compound & space group & theory & E$_f$ [eV per atom] \\
\hline
tetragonal Ni9 W1 Zn2 & I4/mmm & r2SCAN & -0.06 \\